Calculated properties

crystal  space group  functional  result
orthorhombic PbPd₄Te₃  Imm2  DFT-r2SCAN  solar absorptance of a flat surface 33 %; −Re(ε)/Im(ε) at a wavelength of 633 nm 0.65; reflectance at 633 nm 64 %; daylight transmittance at a film thickness of 10 nm 32 %; reflectance contrast between polarisations at 633 nm 9 points
tetragonal Sr₂In  I4/mmm  DFT-r2SCAN  solar absorptance of a flat surface 35 %; −Re(ε)/Im(ε) at a wavelength of 555 nm 1.22; reflectance at 555 nm 61 %; daylight transmittance at a film thickness of 10 nm 59 %; reflectance contrast between polarisations at 555 nm 19 points; intermediate-to-maximum principal plasma frequency ratio 0.98